DFT results

Within DFT-HSE06, an O atom (bonded to 3 Hf at 2.08 to 2.13 Å; 2.1 Å from the defect's centre; 5.2 Å into the amorphous HfO2 from the interface) at an O vacancy (charge +2; 5.5 Å into the amorphous HfO2 from the interface) in a stack of amorphous HfO₂ film on amorphous SiO₂ (remark: one small model of the interface) is found to have a net charge on O from ground-state IAO population analysis of -0.79 e.
An O atom (bonded to 2 Si at 1.62 Å with an angle of 163°; 3.1 Å from the defect's centre; 0.7 Å into the amorphous SiO2 from the interface) at a Si dangling bond (backed by three Si, a centre of the Pb family) (charge +1; 1.1 Å into the Si from the interface) in a stack of nitrided SiO₂ film on the Si(110) substrate was studied in DFT-HSE06 (remark: one small model of the interface), where its net charge on O from ground-state IAO population analysis equals -0.90 e.